DFT results

compound & space group & system & functional & remark & result \\
\hline
gas-phase reaction ZrH4 → ZrH3 + H & - & - & PBE0-D3(BJ) & - & Zr-H distance to the leaving ligand in the reactant 1.843 Å; total Wiberg-Mayer bond order to the leaving ligand 0.91; relaxed force constant of the bond that breaks 167 N/m; Bader charge on the leaving ligand in the reactant -0.55 e; electronic dissociation energy to unrelaxed fragments 309 kJ/mol \\
isolated slab with 8 metal-atom layers built from bulk antipolar Pbca ZrO$_{2}$ in the (011) orientation & - & Miller indices referred to a 10.1 × 5.3 × 5.1 Å cell, clean surface & r²SCAN+rVV10 & the same calculation in HSE06 missed its lab check; the k-mesh can miss a band edge & ionisation energy (from the bulk band edge, mean of both faces) 6.84 eV \\
bond cleavage in isolated IrCl2(NH2)⁻ giving IrCl2⁻ + NH2 & - & - & ωB97M-V//ωB97X-D3(BJ) & not checked against measurements & dissociation energy at 0 K 1.98 eV \\
h-BN & P63/mmc & interstitial Ni & r²SCAN+rVV10 & - & distance from the Ni atom to its nearest neighbour, N (charge +2) 2.19 Å; distance from the Ni atom to its nearest neighbour, N (charge +1) 2.17 Å; distance from the Ni atom to its nearest neighbour, N (charge 0) 1.95 Å; distance from the Ni atom to its nearest neighbour, B (charge -2) 2.02 Å \\
OH-terminated α-cristobalite SiO$_{2}$(101) with 4.9 single Si-OH groups per nm² & - & band of the bend of OH bonded to Hf (mixed with the torsion of OH bonded to Si; one mode per cell) at the reacting site after the step O-HfCl3* + H2O → O-HfCl2(OH)* + HCl (earlier: HfCl4 binds at O-H and loses Cl as HCl), 1.6 nm² surface cell & PBEsol & not checked against measurements; the product may have lower forms; rough, from few k-points & infrared intensity (per cell, summed over both in-plane directions) 160 km/mol \\
amorphous organosilica (SiCOH) with a quarter of its siloxane linkages replaced by Si-CH$_{2}$-Si (represented by Si$_{32}$C$_{16}$O$_{48}$H$_{32}$) & - & reaction Si-C + H2O → Si-OH + H-C of one molecule with one Si-C bond, a single typical 1.86 Å bond between the attacked Si (bound to 3 O, 1 C) and the leaving C (bound to 2 H, 2 Si, angles to the bond 106°, 109°, 117°) & transition-state theory on r²SCAN+rVV10 & not checked against measurements; the glass is a bond-switching model; no tunnelling or back reaction & log10 of the prefactor in s⁻¹ (including the zero-point term, 900 °C) 12.4 \\
β-Si$_{3}$N$_{4}$ & - & $\mathrm{Si_{i}}$ center, charge -1, spin 1/2, about Cs symmetry, nucleus: Si with 1 N at 2.08 Å and 1 Si at 2.28 Å, part of the defect and with the most spin & HSE06 & the isotropic part lacks core polarization & principal ²⁹Si hyperfine value (smallest in size) 93.4 MHz; principal ²⁹Si hyperfine value (middle in size) 101 MHz; principal ²⁹Si hyperfine value (largest in size) -147 MHz \\
bare Ru(0001) & - & reaction HfI4 → HfI3* + I* at a full inhibitor layer of acetic acid (bound by AcOH → C2H3O2* + ½ H2; 7.6 per nm²), less one molecule per cell,, 1.57 nm² cell & rev-vdW-DF2//r²SCAN+rVV10 & not checked against measurements; from a constrained structure, not a true saddle; the top may be a constrained point on the way into the layer & transition-state energy (relative to the separated reactants) 0.31 eV; shift of the transition-state energy by the inhibitor (inhibited less uninhibited surface, each at its best site) 5.24 eV \\
4H-SiC & P6$_{3}$mc & $\mathrm{Co_{Si}}$ center, at the h site of Si, total magnetic moment 3 μ_B for q = 0 and 4 μ_B for q = -1, metastable configuration for q = 0 & HSE06 + one-dimensional multiphonon theory & the spin is unsure; from an extrapolated curve; other routes probably dominate; such values missed their lab check badly, and real capture can be far faster & direct multiphonon capture cross-section at 300 K (hole capture at charge -1) 1.9e-15 cm²; direct multiphonon capture cross-section at 150 K (hole capture at charge -1) 3e-15 cm²; direct multiphonon capture cross-section at 450 K (hole capture at charge -1) 1.9e-15 cm²; direct multiphonon capture coefficient at 300 K (hole capture at charge -1) 1.8e-08 cm³/s; activation energy of the capture cross-section near 300 K (hole capture at charge -1) -0.01 eV \\
polar orthorhombic (Pca21) ZrO2 with Mg on 3.12% of the cation sites and compensating vacancies on 1.56% of the O sites & - & (001) film at 0% biaxial strain, one quasi-random Zr31MgO63 cell, single domain, axis 1 the long one and 3 along the polarization as counted from fluorite & r²SCAN & not checked against measurements & elastic constant C11 335 GPa; elastic constant C22 374 GPa; elastic constant C33 377 GPa; elastic constant C23 123 GPa; elastic constant C13 98 GPa; elastic constant C12 127 GPa \\
half-Heusler MgAuSn & - & geometry optimized at the r²SCAN level & r²SCAN with spin–orbit coupling & - & ballistic conductance per area (across the (001) plane) 0.582 ×10¹⁵ S/m²; ballistic conductance per area (across the (110) plane) 0.584 ×10¹⁵ S/m²; ballistic conductance per area (across the (111) plane) 0.611 ×10¹⁵ S/m² \\
Si(100)-(2×1), with one Cl on each dimer atom & - & PH3 adsorbed, 1.18 nm² cell & transition-state theory on optB88-vdW//r²SCAN+rVV10 & not checked against measurements & Arrhenius activation energy of molecular desorption (250 °C) 0.08 eV; log10 of the rate constant of molecular desorption in s⁻¹ (150 °C) 12.3; log10 of the rate constant of molecular desorption in s⁻¹ (250 °C) 12.5; log10 of the rate constant of molecular desorption in s⁻¹ (350 °C) 12.6; log10 of the rate constant of molecular desorption in s⁻¹ (450 °C) 12.7 \\